Ge(001)-(2×1):Cl, neutral Si atom on Ge's site, 1.28 nm² supercell
functional: r2SCAN+rVV10
mean length of the Si atom's bonds to the host (in the sixth atomic layer): 2.41 Å
mean length of the Si atom's bonds to the host (in the ninth atomic layer): 2.41 Å

−3.0% biaxially strained clean GaN(10-10), neutral Si atom on Ga's site, 1.24 nm² supercell
functional: r2SCAN+rVV10
remark: includes a rearrangement of the surface; the reference has a trapped carrier, so it depends on that one's depth
mean length of the Si atom's bonds to the host (in the sixth atomic layer): 1.76 Å